First-principles data

- ordered MgS0.5Te0.5 (P-6m2, #187): r²SCAN+D3(BJ) calculated band-gap energy 1.6 eV
- H2P2ZrO6 (P-3m1, #164), 2D form, thickness 1 layer: rVV10 calculated band-gap energy 4.3 eV